Calculated properties

1. CsBaPSe4 (space group #11): HSE06 calculated band-gap energy 2.33 eV
2. Ra3CdSi2O8 (space group #164): HSE06 calculated band-gap energy 4.97 eV
3. La3Cd2Sb3O14 (space group #166): HSE06 calculated band-gap energy 3.70 eV
4. AgGeF6 (space group #2): r2SCAN calculated band-gap energy 1.16 eV